BaSrLaBiO₆ (Cm, no. 8)
functional: HSE
mean atomic volume: 16.4 Å³/atom

FeCo₂B (Pnma, no. 62), under biaxial strain of +1.2% in the (010) plane
functional: PET-OMat-S (machine-learned potential)
mean atomic volume: 9.7 Å³/atom

VZnBi (I4/mmm, no. 139)
functional: GGA-PBEsol
mean atomic volume: 18.6 Å³/atom

GeSe2 (I-42d), at 4 GPa
functional: r²SCAN
mean atomic volume: 24.2 Å³/atom

Au₅Zn₄Ge (P4/mmm, no. 123), external pressure of 8 GPa
functional: GGA-PBEsol
mean atomic volume: 15.0 Å³/atom

FePbGe (P4₂/mcm, no. 132)
functional: GGA-PBEsol
mean atomic volume: 17.5 Å³/atom

Ba₂GdSbO₆ (P4/mmm, no. 123), P4/mmm chemical order, 67% hetero-pairs
functional: MACE-MPA-0 (machine-learned potential)
mean atomic volume: 15.8 Å³/atom

TaP (I4₁md, no. 109), ε_[001] = -2%, uniaxial
functional: r2SCAN+rVV10
mean atomic volume: 15.5 Å³/atom

Cu2Cr3NbS8 (R-3m)
functional: r²SCAN
mean atomic volume: 17.6 Å³/atom

ordered Ir₂Te₁.₂₅S₁.₇₅ (P1, no. 1), under biaxial strain of +2.4% in the (001) plane
functional: LAK
mean atomic volume: 20.3 Å³/atom

PtCoNi2Al4 (Amm2)
functional: MACE-MPA-0 (machine-learned potential)
mean atomic volume: 12.6 Å³/atom

V₂RhNi₈ (C2/m, no. 12)
functional: GGA-PBEsol
mean atomic volume: 11.0 Å³/atom

HfBr₂Cl (Amm2, no. 38)
functional: HSE06+D3
mean atomic volume: 31.1 Å³/atom

In₂Al₄N₅P (P3m1, no. 156)
functional: r2SCAN+D4
mean atomic volume: 13.4 Å³/atom

TiTaRe₂Mo₂ (Imm2, no. 44)
functional: PET-OMAD-S (machine-learned potential)
mean atomic volume: 16.2 Å³/atom

Cu₆Sn (R3̄m, no. 166), under biaxial strain of +2.25% in the (101̄0) plane
functional: GGA-PBEsol
mean atomic volume: 13.0 Å³/atom

gamma-MoC
functional: MACE-MPA-0 (machine-learned potential)
mean atomic volume: 10.3 Å³/atom

TiNbZn₄ (F4̄3m, no. 216), under biaxial strain of -3% in the (001) plane
functional: r²SCAN
mean atomic volume: 14.2 Å³/atom

ordered Cd₀.₅Zn₀.₅Te (Pna2₁, no. 33), ε_[001] = -2.4%, uniaxial
functional: GGA-PBEsol
mean atomic volume: 30.3 Å³/atom

RuAuNi₄Si₆ (Pmm2, no. 25)
functional: HSE
mean atomic volume: 12.4 Å³/atom

RuCoPbO₆ (P312, no. 149), ε_[0001] = -0.75%, uniaxial
functional: GGA-PBEsol
mean atomic volume: 12.0 Å³/atom

In₆AlP₃As₄ (R3m, no. 160), external pressure of 2 GPa
functional: r²SCAN
mean atomic volume: 20.8 Å³/atom

Mo3GaC2 (P63/mmc)
functional: HISS
mean atomic volume: 12.0 Å³/atom

Ni₃Pt₄Cu (P4/mmm, no. 123), ε_[001] = +1%, uniaxial
functional: HSE
remark: doubtful
mean atomic volume: 13.6 Å³/atom